Computed values

1. tetragonal Au2CuSbS4 in I-42m, no. 121: WC calculated bandgap energy 0.00 eV
2. Be2Zn3Se3Te2 in Cm: PET-OMAD-S+D3(BJ) (machine-learned potential) frequency of the lowest Γ-point optical mode (negative values denote imaginary frequencies) 51.36 cm-1
3. orthorhombic HfVNb2N2 in Amm2, no. 38: v2-sregTM calculated bandgap energy 0.00 eV
4. tetragonal Ba2CoPtN in P4/mmm, no. 123: MACE-MPA-0 (machine-learned potential) volume per atom 23.2 A^3/atom
5. HfZrMo2O10 in P-1: r²SCAN volume per atom 16.3 A^3/atom
6. tetragonal La4Ga2O in I4/mmm, no. 139: MACE-MPA-0 (machine-learned potential) bulk modulus K 63 GPa
7. monoclinic Zr8Co6PdPt in P2/m, no. 10: r²SCAN volume per atom 17.2 A^3/atom
8. monoclinic Al7P6Sb in Cm, no. 8, uniaxial [010] strain of +1.5%, laterally clamped: BEEF-vdW hole effective mass (harmonic mean over directions) 0.381 m₀
9. rhombohedral ZnNiO2 in R3m, no. 160, ↑↓↑↓ spin order: PBEsol magnetic moment 0.00 μB/atom
10. rhombohedral Zr2V3Cr in R-3m, no. 166: WC electronic DOS in a window of about ±0.2 eV centered on the Fermi energy 1.402 states/eV per atom
11. tetragonal TiCo4Ge3 in I4/mmm, no. 139, biaxially strained by +1.2% in the (001) plane: PBEsol relative change in the (001) interplanar spacing -1.488 %
12. monoclinic C7H3F2As in P21/m, no. 11, under 2 GPa: HSE06+D3 volume per atom 11.8 A^3/atom